DFT results

copper(II) aluminate [Fd-3m] was studied in DFT (r2SCAN) (remark: has imaginary modes), where its most imaginary phonon frequency equals -166 1/cm.